monoclinic PtGeTe4 (space group C2/m) / r²SCAN+rVV10 (remark: metallic, and in good metals electrons carry most of the heat) / K/G: 2.39 / longitudinal sound velocity v_L: 3.22 km/s / shear wave velocity: 1.67 km/s / Debye velocity: 1.87 km/s / Debye temperature (Θ_D): 187 K / amorphous limit of the lattice thermal conductivity: 0.41 W/(m K)
Li4TaN3 (space group Ibca) / DFT-r2SCAN / K/G: 1.35 / longitudinal sound velocity v_L: 5.97 km/s / shear wave velocity: 3.65 km/s / Debye velocity: 4.03 km/s / Debye temperature (Θ_D): 549 K / amorphous limit of the lattice thermal conductivity: 1.5 W/(m K)
tetragonal Mn3Nb2Sc (space group P4/mmm) / DFT-r2SCAN (remark: metallic, and in good metals electrons carry most of the heat) / K/G: 2.04 / longitudinal sound velocity v_L: 4.73 km/s / shear wave velocity: 2.58 km/s / Debye velocity: 2.87 km/s / Debye temperature (Θ_D): 331 K / amorphous limit of the lattice thermal conductivity: 0.82 W/(m K)
tetragonal ZnCu4Ca2Si3 (space group P-4m2) / DFT-r2SCAN (remark: metallic, and in good metals electrons carry most of the heat) / K/G: 2.08 / longitudinal sound velocity v_L: 5.61 km/s / shear wave velocity: 3.04 km/s / Debye velocity: 3.39 km/s / Debye temperature (Θ_D): 398 K / amorphous limit of the lattice thermal conductivity: 1.0 W/(m K)